LDA predicts that a two-dimensional crystal of SnGe3Se4 (P2_1/m, no. 11) (N = 2 layers) has a CBM effective mass of 0.20 m_e. PET-OMAD-S (machine-learned potential) predicts that Al replacing C (Al_C) (site 1 of 3) in C3GeSi6 (Cm, no. 8) (1 out of 9) has a ΔE_sub of 1.24 eV. PBE gives TiMoN2(10-10) surface (P-3m1, no. 164) (9.7 Å thick film) a vacuum work function of 3.85 eV. Measurements on the (110) surface of GaP (F-43m) find an electron affinity of 3.45 eV (single crystal, (110) face, cleaved surface, approximate preliminary value, photoemission). PBEsol gives the (110) surface of zinc-blende GaP (F-43m) (3.9 Å film) an E_vac − E_CBM of 3.83 eV.